- low-density amorphous InGaZnO$_4$ (5.24 g/cm³), O atom (bonded to 1 In, 1 Ga and 1 Zn; 2.94 Å from the defect) at an O vacancy (charge +2; the missing O was bonded to 1 In and 2 Ga; nearest metals Ga at 1.9 Å, Ga at 2.0 Å, In at 2.6 Å, In at 3.0 Å and Zn at 3.5 Å): LAK on r2SCAN geometries (remark: such values missed their lab check; a learned potential made the glass) ¹⁷O quadrupolar coupling constant C_Q 5.71 MHz
- a-In–Ga–Zn–O with cation ratio In:Ga:Zn = 5:1:6, O atom (bonded to 3 In and 1 Zn; 3.19 Å from the defect) at an O vacancy holding two H (charge 0; as two H on metals; the missing O was bonded to 1 In, 1 Ga and 1 Zn; nearest metals Zn at 1.9 Å, Ga at 1.9 Å, In at 2.3 Å, Zn at 3.4 Å and Zn at 3.5 Å): LAK on r2SCAN geometries (remark: such values missed their lab check; a learned potential made the glass) ¹⁷O quadrupolar coupling constant C_Q 1.83 MHz